First-principles data

Calculations on Bi1 In4 Te2 in I4$_1$/amd with r2SCAN+rVV10 yield an elongation ratio of the Wulff shape of 1, a degree of flatness of the equilibrium particle shape of 1.048, an area-averaged γ of the equilibrium crystal shape (ECS) of 0.36 J m-2, a formation energy of a 5 nm nanoparticle of -0.050 eV/atom and a Wulff crystal sphericity of 0.98.